{"formula": "Sn2Mg2Sr", "sg": "#139", "case": "+2.4% [110] uniaxial strain, lateral dimensions fixed", "xc": "HSE06", "remark": "without LO-TO splitting", "top zone-centre optical mode [cm-1]": 243}